{"compound": "Hf2Ti3Nb3C4", "space_group": "P3m1", "system": "neutral point defect Hf_Nb (site 1 of 3), supercell of 48 atoms", "method": "PBEsol", "DOS within ~0.4 eV of EF [states/eV per atom]": 0.652}
{"compound": "(1 1 0)-oriented WRuGe2 surface", "space_group": "Fm-3m", "system": "6.5 Å thick film", "method": "PBEsol", "work function φ [eV]": 4.7}
{"compound": "ordered TaW0.5Mo0.5P2", "space_group": "P-6m2", "method": "SevenNet-0 (machine-learned potential)", "volume [Å^3/atom]": 15}
{"compound": "Sc2S3", "space_group": "Fddd", "system": "point defect Ta_Sc (site 2 of 2), doped with 6.25% tantalum", "method": "HSE06", "computed maximum gap around the Fermi energy [eV]": 1.403, "computed occupied-unoccupied gap [eV]": 0.000, "experimental value": "undoped Sc2S3 (Fddd): band gap = 2.8 eV"}
{"compound": "Ir7Cd", "space_group": "Immm", "method": "r²SCAN", "DOS within ~0.4 eV of EF [states/eV per atom]": 0.865}
{"compound": "Ti4Co5Cu", "space_group": "P4/mmm", "system": "(110) surface, 8.4 Å film", "method": "HSEsol", "remark": "doubtful: it includes the strain energy of another functional's geometry", "surface energy σ [J m⁻²]": 2.2}
{"compound": "Mg15Y", "space_group": "P-6m2", "method": "HSE06", "DOS within ~0.4 eV of EF [states/eV per atom]": 0.402}
{"compound": "CuInCr4S8", "space_group": "F-43m", "system": "point defect As_S (next to 3 Cr and 1 In), 1 out of 16", "method": "r2SCAN+rVV10", "computed occupied-unoccupied gap [eV]": 0.000}
{"compound": "BaMgO2", "space_group": "P4/nmm", "method": "rigid-ion Morse (force field)", "volume [Å^3/atom]": 15}
{"compound": "stannite-type Cu2CdGeTe4", "system": "point defect Bi_Cd, 1 out of 4", "method": "r²SCAN", "lattice parameter a [angstrom]": 6.244, "length of lattice vector c [angstrom]": 12.05, "average distance from the impurity site to the 4 nearest atoms [angstrom]": 3.032, "relative variation of the volume per atom [%]": 2.415}
{"compound": "Pd3Te4", "space_group": "Fd-3m", "method": "PET-OMAD-S (machine-learned potential)", "formation energy per atom [eV/atom]": -0.3}
{"compound": "Ni9AgAu2C3", "space_group": "P-3m1", "method": "SevenNet-0 (machine-learned potential)", "G_VRH [GPa]": 29.15, "polycrystalline Young's modulus (Hill) [GPa]": 83.09, "maximum zone-centre vibrational frequency of the computational cell [cm-1]": 519.8, "ΔH_mix relative to Ni3AuC (Pm-3m) and Ni3AgC (Pm-3m) [meV/atom]": -0.678, "Hill-averaged Poisson ratio": 0.425, "longitudinal sound speed in the polycrystalline material [km s⁻¹]": 4.649}
{"compound": "Y3AsTe2", "space_group": "P-3m1", "system": "neutral Te vacancy, 54-atom cell", "method": "HISS", "DOS within ~0.4 eV of EF [states/eV per atom]": 0.397}
{"compound": "NiSe", "space_group": "P-3m1", "system": "2D form, 4-layer slab", "method": "LDA", "work function φ [eV]": 4.9}
{"compound": "TaNb2WSe8", "space_group": "Pmm2", "system": "neutral point defect V_Se (next to 1 Nb and 2 Ta), supercell of 24 atoms", "method": "HSE06+D3(BJ)", "DOS within ~0.4 eV of EF [states/eV per atom]": 0.325}
{"compound": "(0 1 0)-oriented BaLaNO surface", "space_group": "Pca21", "system": "8.6 Å thick film", "method": "HSE06", "computed VBM–CBM gap [eV]": 1.2}